Computed values

[r2SCAN+rVV10 on r2SCAN geometries] (2×1)-reconstructed Si₀.₅Ge₀.₅(100) surface with every dimer atom capped by a single H, recoil ejection of SiH from the surface, whole SiH group kicked along the outward surface normal, 3 Si–Ge bonds to the surface, group's Si atom 1.47 Å below the topmost atom, 1.22 nm² cell, 0 K (remark: not checked against measurements): energy to remove a neutral SiH fragment to infinity without any relaxation = 6.67 eV
[RPBE on r2SCAN geometries] Si(100)-(2×1):H surface (initially one H per dimer atom) with HCl added at a coverage of 2.5 nm⁻², recoil ejection of SiHCl2 from the surface, recoil group: whole SiHCl₂, direction: outward normal, surface attachment: 1 Si-Si bond, depth of group's Si below highest atom: 1.08 Å, cell: 1.18 nm², temperature: 0 K (remark: the same calculation in r2SCAN missed its lab check on differences between elements' cohesive energies): energy to remove a neutral SiHCl₂ fragment to infinity without any relaxation = 2.44 eV